Computed values

formula	symmetry	system	functional	remark	result	experiment
FePtPdNi5	P4/mmm, tetragonal	Co-on-Ni substitution (next to 4 Fe and 8 Ni), 1 of 20 replaced	PBEsol	-	unit cell dimension a 3.666 Å; lattice constant c 6.978 Å; average distance from the dopant site to its 12 nearest neighbors 2.490 Å; relative change in mean atomic volume 0.022 %	-
Ti2CF2	P-3m1, trigonal	nanosheet, number of layers: 1	HSE06+D3(BJ)	-	DOS near E_F (about ±0.2 eV) 0.276 states/eV per atom	-
Hg2Zn2Se3Te	P-4m2, tetragonal	neutral interstitial H, 32-atom supercell, elemental reference states	LDA	doubtful: it includes the strain energy of another functional's geometry	formation energy 1.0 eV	-
NbFeSe2	P2_1/c, monoclinic	Mn-on-Fe substitution, 1 of 8 replaced	r²SCAN+D3(BJ)	-	DOS near E_F (about ±0.4 eV) 0.386 states/eV per atom; spin polarisation of the electronic states near the Fermi level -21.54 %; net spin magnetisation per cell 15.19 μB; highest spin magnetic moment among all atomic sites 3.209 μB	-
double perovskite NaLa2RuO6	-	Rh-on-Ru substitution, 1 of 4 replaced	r²SCAN+rVV10	not the ground state; doubtful	calculated width of the largest electronic gap close to E_F 0.759 eV; calculated E_gap (HOMO-LUMO) 0.269 eV	-
ZrTaSnSe6	Cm, monoclinic	nanosheet, 2L	vdW-DF-C09	doubtful	vacuum work function 5.5 eV	-
NiAgCu2	I4/mmm, tetragonal	(100) surface plane, 5.6 Å thick	HISS	doubtful: the k-mesh, or the interpolation on it, may be too coarse	vacuum work function 4.3 eV	-
ZrAuAl2	Cmcm, orthorhombic	-	HSE06	-	calculated band gap 0.0 eV	-
Ca3Cu2Al7	C2/m, monoclinic	(100) surface plane, 4.5 Å thick	SG4	-	vacuum work function 3.6 eV	-
Sr2AgO2Br	R-3m, rhombohedral	Cd-on-Ag substitution, 1 of 4 replaced	HSE06	-	calculated width of the largest electronic gap close to E_F 2.712 eV; calculated E_gap (HOMO-LUMO) 0.511 eV; net spin magnetisation per cell 1 μB; highest spin magnetic moment among all atomic sites 0.155 μB	-
HfMoSb4	Cm	neutral Mo-on-Hf antisite, 48-atom cell, from the pure elements	optB88-vdW	doubtful: it includes the strain energy of another functional's geometry	formation energy 1.7 eV	-
Hf2Al	I4/mcm, tetragonal	(100) surface plane, 16.9 Å thick	r²SCAN+rVV10+SOC	-	DOS near E_F (about ±0.2 eV) 0.833 states/eV per atom	-
Fe4Pt5Ni	P4/mmm, tetragonal	(110) surface plane, 7.6 Å thick	r²SCAN	-	surface energy 2.3 J m⁻²	-
Mg3Y2Au4	-	(10-10) thin film, film thickness ~8 Å, plane indexed on the ordered lattice, Ag replacing the outermost Au atoms	r²SCAN	-	vacuum work function 3.4 eV	-
Hf4TiC5	I4/m, tetragonal	-	OFR2	-	DOS near E_F (about ±0.2 eV) 0.130 states/eV per atom	-
Ca2BiI	R-3m, rhombohedral	neutral vacant Bi site, 28-atom supercell, elemental reference states	r²SCAN	doubtful	formation energy 3.8 eV	-
Hf2ZrCo3	P4/mmm, tetragonal	Cu-on-Co substitution (14-fold site), 1 of 12 replaced	PET-OMat-S (machine-learned potential)	-	energy of substitution 0.6 eV	-
Mg3Ga	Pmmn	-	r²SCAN	-	unit cell dimension a 4.814 Å; lattice constant b 6.070 Å; lattice constant c 5.508 Å	-
VPd2	-	(100) film, about 12 Å thick, with Cu for the outermost Pd	r²SCAN	-	DOS near E_F (about ±0.2 eV) 0.771 states/eV per atom	-
Ba3Tb2O5Cl2	I4/mmm	Sr substituting for Tb, 1 in 4	HISS	-	calculated E_gap (HOMO-LUMO) 1.555 eV; net spin magnetisation per cell 19 μB; highest spin magnetic moment among all atomic sites 6.583 μB	-
CaPtP	P2_13, cubic	-	r²SCAN	-	E_form -1.2 eV/atom	-
FePt2Ni9	P4/mmm	Ag substituting for Pt, 1 in 8	r²SCAN	-	unit cell dimension a 3.598 Å; lattice constant c 10.73 Å; average distance from the dopant site to its 12 nearest neighbors 2.587 Å; relative change in mean atomic volume 0.212 %	-
Hf3Ti2C5	Immm, orthorhombic	(010) surface plane, 9.0 Å thick	PBEsol	-	DOS near E_F (about ±0.2 eV) 0.182 states/eV per atom	-
UTcC2	Pnma	(001) surface, 11.0 Å film	optPBE-vdW	doubtful: it includes the strain energy of another functional's geometry	surface energy 2.8 J m⁻²	-
NpOSe	P4/nmm, tetragonal	neutral vacant Se site, 24-atom supercell, elemental reference states	PBEsol	-	formation energy 2.0 eV	-
GaAl2As3	Pmn2_1, orthorhombic	(100) surface plane, 8.0 Å thick	TASK	-	CBM depth below vacuum 3.6 eV	-
In2ZrTe3	C2/m, monoclinic	-	r²SCAN	-	shortest interatomic distance 2.932 Å	-
Cs2PdSb2	Cmcm, orthorhombic	(010) surface plane, 7.5 Å thick	PBEsol	-	calculated band gap 0.9 eV	-
orthorhombic BiVO4	-	-	r²SCAN	-	hole eff. mass (directional harmonic avg.) 1.040 m_0	-
Pd5CuSn2	Pbam, orthorhombic	neutral vacant Pd site (site 2 of 3), 32-atom supercell, elemental reference states	PBEsol	-	formation energy 1.3 eV	-
Ni4Al	Imma, orthorhombic	(001) surface plane, 11.9 Å thick	HSE06	-	net spin moment 0.5 μB/atom	-
Fe	P6/mmm, hexagonal	(11-20) surface plane, 9.5 Å thick	MEAM (force field)	-	surface energy 2.1 J m⁻²	Fe (phase not stated): mean surface energy = 2.08 J/m² (at the melting point)